Simulation summary

| Compound | System | Theory | Remark | Result |
|---|---|---|---|---|
| Si(100)-(2×1) with every dimer capped by one NH2 and one H, the NH2 groups aligned on one side of the row | C atom (in C3H9Si; bonded to 3 H and Si; one of 3 alike) of the adsorbed product of the step N-H* + SiMe3(NMe2) → N-SiMe3* + HNMe2, θ = 0.85 nm⁻² | HSE06 ΔSCF on r2SCAN+rVV10 geometries | its lab check passed, but had no case like this; the product may have lower forms | core-level C 1s binding energy (from the vacuum level of the adsorbate-free surface, calibrated to one measured line) 288.79 eV |
| amorphous indium gallium zinc oxide with an atomic ratio of In:Ga:Zn = 3:1:2 | O atom (bonded to 1 In, 1 Ga and 1 Zn; to 3 In without the defect; 3.93 Å from the defect) at interstitial H (charge -1; as a hydroxyl; nearest metals Zn at 2.2 Å, In at 2.5 Å, In at 2.7 Å, Ga at 3.3 Å and Ga at 3.3 Å) | DFT (r2SCAN) | not checked against measurements; a learned potential made the glass; the structure isn't a minimum in HSE06; it may ionize in a larger cell; metals trap two of the electrons, and in HSE06 such forms are almost never as stable as charge +1; includes a lasting rearrangement of the glass; without the cell's charged background, about 0.2 eV higher per unit of positive charge; with the core hole its sign may differ | initial-state O 1s binding-energy shift (relative to its element's mean in the defect-free film) -0.09 eV; initial-state O 1s binding-energy shift (relative to the same atom without the defect) 0.76 eV |
| TiCl4 adsorbed on bare TiN(100) | coverage 0.86 per nm², intact | r2SCAN+rVV10 | this method missed its lab check | adsorption energy (negative if bound) -4.39 eV |
| aqueous conversion of [ZrF(H2O)7]³⁺ (dodecahedral, singlet) to [ZrF(H2O)6]³⁺ (capped octahedral, singlet) | H₂O(l) used to balance the equation | ωB97M-V/SMD//B3LYP-D4 with no outer waters | not checked against measurements | standard Gibbs energy change at 25 °C 9.4 kJ/mol |
| corundum (aluminium oxide) | yttrium on the aluminum site (Y_Al), 1 × 10²⁰ neutral defects per cubic centimeter | PBEsol (partly with r2SCAN force constants) + T-matrix and Boltzmann transport | the same calculation in r2SCAN missed its lab check | mean phonon-defect scattering rate from the force-constant change alone (2 THz) 0.65 ns⁻¹; mean phonon-defect scattering rate from the force-constant change alone (3 THz) 4.1 ns⁻¹; mean phonon-defect scattering rate from the force-constant change alone (4 THz) 20 ns⁻¹; mean phonon-defect scattering rate from the force-constant change alone (6 THz) 150 ns⁻¹; mean phonon-defect scattering rate from the force-constant change alone (8 THz) 120 ns⁻¹; mean phonon-defect scattering rate from the force-constant change alone (12 THz) 140 ns⁻¹ |
| an isolated pair of neutral Sc and La atoms | lowest electronic state found | scalar-relativistic r2SCAN | - | highest occupied orbital energy (2.2 Å apart) -2.95 eV; highest occupied orbital energy (2.4 Å apart) -3.02 eV |
| dissociation of adsorbed HI into adsorbed H and I on Si-terminated NbSi2(10-12) | - | RPBE//rev-vdW-DF2 | not checked against measurements | reaction energy (each species adsorbed separately) -1.63 eV |
| β-Si3N4(0001) with 6.0 NH2 and 6.0 NH per nm² | reaction N-Zr(C5H5)(NMe2)2* + NH3 → N-Zr(C5H5)(NH2)(NMe2)* + HNMe2 (co-reactant's ligand exchange; following N-H* + ZrCp(NMe2)3 → N-Zr(C5H5)(NMe2)2* + HNMe2; the grafted Zr is bonded to one NH of the surface), 1.50 nm² cell | r2SCAN+rVV10 | - | length of the new Zr-N bond in the product 2.07 Å |
| low-cristobalite SiO2(101) (single-silanol coverage: 4.9 nm⁻²) | band of the skeletal bend at C bonded to three C and N (mixed with the C-C stretch of CH3 bonded to C; rock of CH3 bonded to C; the highest in wavenumber of 3 such; 5 modes per cell) at the reacting site after the step O-H* + Mo(NtBu)2(NMe2)2 → O-Mo(NtBu)2(NMe2)* + HNMe2, simulation cell of 1.6 nm² | r2SCAN+rVV10 | such values missed their lab check in r2SCAN+rVV10; the product may have lower forms | harmonic wavenumber of the band's lowest mode 1207 cm-1; harmonic wavenumber of the band's highest mode 1241 cm-1; harmonic wavenumber (as seen by a field normal to the surface) 1230 cm-1; harmonic wavenumber (as seen by a field parallel to the surface) 1210 cm-1 |
| SiH(SiH3)2-SiH3 + HF + H3O⁺ (aqueous Si–Si cleavage, Si cluster model) | 3 additional explicit water molecules, 1 M preassociated etchant, associative pathway | ωB97M-V/SMD//B3LYP-D4 | this method missed its lab check | Gibbs energy barrier at 25 °C (largest rise from the reactants or any minimum reached first) 145.8 kJ/mol; log10 of the Eyring rate per bond in s⁻¹ (25 °C, 1 mol/L of preassociated etchant) -12.7 |
| amorphous InGaZnO4 | O atom (bonded to 2 Ga and 1 Zn; 2.61 Å from the defect) at interstitial H (charge -1; as H on metal; nearest metals Zn at 1.7 Å, Zn at 1.7 Å, Ga at 2.8 Å, Zn at 3.4 Å and Ga at 3.5 Å) | LAK on r2SCAN geometries | such values missed their lab check; a learned potential made the glass; usually not the lowest form at this charge; includes a lasting rearrangement of the glass | quadrupole coupling C_Q of ¹⁷O 4.01 MHz |
| bare Ru(0001) versus amorphous Ta2O5 with 4.7 OH per nm² | initial uptake of tricarbonyl(2,3-dimethylbutadiene)ruthenium with no inhibitor, precursor at 10 Pa | transition-state theory on rev-vdW-DF2//r2SCAN+rVV10 (no better than guessing on published processes) | this method missed its lab check on sticking probabilities; first steps on ideal surfaces, not a film's selectivity; one patch of a glass that a learned potential made; the limits are for a further step that takes 1 s or no time; the slab has a lower form; this approach missed its lab check on selectivity; uptake on Ru(0001) may be too high; uptake on Ta2O5 may be too low | lower limit of log10 of the uptake rate on Ru(0001) over that on Ta2O5 (150 °C) 5.6; lower limit of log10 of the uptake rate on Ru(0001) over that on Ta2O5 (250 °C) 5.8; lower limit of log10 of the uptake rate on Ru(0001) over that on Ta2O5 (350 °C) 5.9; upper limit of log10 of the uptake rate on Ru(0001) over that on Ta2O5 (150 °C) 8.9; upper limit of log10 of the uptake rate on Ru(0001) over that on Ta2O5 (250 °C) 10.9; upper limit of log10 of the uptake rate on Ru(0001) over that on Ta2O5 (350 °C) 12.0 |